Mg5Sc4 (I4/mmm, no. 139) by TM (remark: doubtful: it includes the strain energy of another functional's geometry) => heat of formation -0.03 eV/atom
Ag2Cu7 (C2/m, no. 12) by MACE-MPA-0 (machine-learned potential) => heat of formation 0.06 eV/atom
YSeO3F (P21/c, no. 14) by r²SCAN => heat of formation -2.59 eV/atom
SrNiSn3 (I4mm, no. 107) by r²SCAN => heat of formation -0.45 eV/atom
KTlInF7 (Amm2) by r²SCAN => heat of formation -2.57 eV/atom
Hf5In (P-62m, no. 189) by BEEF-vdW (remark: doubtful: it includes the strain energy of another functional's geometry) => heat of formation -0.04 eV/atom
Y3Ru2Zn (P4/mmm, no. 123) by PBEsol => heat of formation -0.32 eV/atom
α-MgAgSb by LDA (remark: doubtful: it includes the strain energy of another functional's geometry) => heat of formation -0.24 eV/atom
TaNbCo2 (P21/m, no. 11) by OFR2 (remark: doubtful: it includes the strain energy of another functional's geometry) => heat of formation -0.20 eV/atom
SrAg3Al2 (P6/mmm) by r²SCAN => heat of formation -0.23 eV/atom
CoPdNi4 (P3m1) by SevenNet-0 (machine-learned potential) => heat of formation 0.07 eV/atom
TiVRhGa (F-43m, no. 216) by r2SCAN+D3(BJ)-ATM => heat of formation -0.71 eV/atom
Sc6TeSe (Amm2, no. 38) by AM05 (remark: doubtful: it includes the strain energy of another functional's geometry) => heat of formation -0.73 eV/atom
NiAuSnSb (P3m1, no. 156) by OFR2 (remark: doubtful: it includes the strain energy of another functional's geometry) => heat of formation -0.21 eV/atom
K2CdGeO4 (I-4) by LDA (remark: doubtful: it includes the strain energy of another functional's geometry) => heat of formation -1.80 eV/atom
TaNiAl2 (P4/mmm) by SevenNet-l3i5 (machine-learned potential) => heat of formation -0.45 eV/atom
Ir2Rh7 (P-31m, no. 162) by LDA (remark: doubtful: it includes the strain energy of another functional's geometry) => heat of formation 0.00 eV/atom
CaSnSeS (I-4m2, no. 119) by r²SCAN => heat of formation -1.39 eV/atom
Ba2MgGa7 (P-4m2, no. 115) by PBEsol => heat of formation -0.46 eV/atom
KNa2Au3P2 (R-3m, no. 166) by PBEsol+D3(BJ) (remark: doubtful: it includes the strain energy of another functional's geometry) => heat of formation -0.37 eV/atom
Ga3B5In4P8As4 (C2, no. 5) by PBEsol => heat of formation -0.05 eV/atom
Hf2Zr3C2N3 (I4/mmm, no. 139) by PET-OMat-S (machine-learned potential) => heat of formation -1.53 eV/atom
Zr6MnZn5 (Immm, no. 71) by HSE06 (remark: doubtful: it includes the strain energy of another functional's geometry) => heat of formation -0.15 eV/atom
TaW2Mo4 (I4mm, no. 107) by vdW-DF2 (remark: doubtful: it includes the strain energy of another functional's geometry) => heat of formation 0.00 eV/atom